DFT results

transition-state theory on HSE06-D3(BJ)//r2SCAN+rVV10 (no better than guessing on published processes) predicts that the initial uptake of BCl3 with no inhibitor on bare Si(100), with buckled dimers (p(2×2)) versus amorphous Si2N2O with 1.7 NH2, 3.4 OH and 3.4 NH per nm² (precursor at 10 Pa) (remark: r2SCAN+rVV10 missed its lab check on sticking probabilities; first steps on ideal surfaces, not a film's selectivity; one patch of a glass that a learned potential made; the limits are for a further step that takes 1 s or no time; the slab has a lower form; this approach missed its lab check on selectivity; uptake on bare Si may be too high) has a lower bound on log10 of the ratio of the uptake rate on bare Si to that on Si2N2O at 600 °C of -2.4 and an upper bound on log₁₀[r_uptake(bare Si)/r_uptake(Si2N2O)] at T = 600 °C of 0.1.